Computed values

trigonal SrMg$_{2}$Sb$_{2}$ (10$\bar{1}$1)/orthorhombic CaTiO$_{3}$ (001) interface; r2SCAN+rVV10; work of separation per unit area 0.812 J/m²; minimum interfacial distance 1.98 Å; dipole potential step across the interface 0.368 eV
bcc V (110)/tetragonal AgLaOS (102) interface; r2SCAN+rVV10 (remark: this method failed a lab check: work of separation); work of separation per unit area 2.57 J/m²